We ran DFT-HSE06 on Mg₆Si₂N [Fm3̄m] (remark: doubtful: it includes the strain energy of another functional's geometry) and found that its formation enthalpy is -0.24 eV/atom.

We ran PET-OMat-S (machine-learned potential) on CaB2S4 [Cccm] and found that its formation enthalpy is -0.92 eV/atom.

When CuAuAl₂S₄ [I4̄] is calculated with MACE-MPA-0+D3(BJ) (machine-learned potential), the formation enthalpy is -0.76 eV/atom.

When Rb₄Li₄Te₃Se [I4mm] is calculated with DFT-HSE06, the formation enthalpy is -1.21 eV/atom.

When YPd₂CuGa₂ [P3̄m1] is calculated with r2SCAN+SOC, the formation enthalpy is -0.67 eV/atom.

When Ta₂Nb₄C₃ [P3m1] is calculated with DFT (LDA) (remark: doubtful: it includes the strain energy of another functional's geometry), the formation enthalpy is -0.58 eV/atom.

When TaPdGe [P-62m] is calculated with DFT-r2SCAN, the formation enthalpy is -0.33 eV/atom.

We ran DFT-r2SCAN on Zr₂ScFe₃Pt₆ [C2/m] and found that its formation enthalpy is -0.81 eV/atom.

When BaTl₂S₄ [Cccm] is calculated with DFT (LDA) (remark: doubtful: it includes the strain energy of another functional's geometry), the formation enthalpy is -0.83 eV/atom.

When BeCu₂Br₄ [I4̄2m] is calculated with DFT (LDA), the formation enthalpy is -0.82 eV/atom.

We ran vdW-DF2 on SnSi₆C [P4̄2m] (remark: doubtful: it includes the strain energy of another functional's geometry) and found that its formation enthalpy is 0.37 eV/atom.

When Mo2Si [I4/mcm] is calculated with PET-MAD-S 1.6 (machine-learned potential), the formation enthalpy is -0.33 eV/atom.

We ran DFT-PBEsol on YNiGe₂ [R3̄m] and found that its formation enthalpy is -0.73 eV/atom.

When AuMg₄ [I4/mmm] is calculated with AM05, the formation enthalpy is -0.23 eV/atom.

When VTaRh6 [P4/mmm] is calculated with DFT-r2SCAN, the formation enthalpy is -0.52 eV/atom.

When Ta₄ZnC₂S [P6̄m2] is calculated with SevenNet-0 (machine-learned potential), the formation enthalpy is -0.62 eV/atom.